crystal  system  functional  rise of the SiF (at 10.4 fs) [Å]  rise of the SiF (at 20.09 fs) [Å]  rise of the SiF (at 33.67 fs) [Å]  rise of the SiF (at 52.88 fs) [Å]  rise of the SiF (at 70.94 fs) [Å]  rise of the SiF (at 95.08 fs) [Å]
(100)-oriented Si slab with a 2×1 reconstruction and every dimer atom singly terminated by F  recoil ejection of SiF from the surface, kick 25° from the outward normal at a random open azimuth to the group SiF as a whole, which has 3 Si-Si bonds to the surface and whose Si lies 1.51 Å below the highest atom, 1.18 nm² cell at 0 K, one trajectory after a recoil of 8.762 eV  r2SCAN molecular dynamics  0.55  1.00  1.51  2.07  2.51  3.00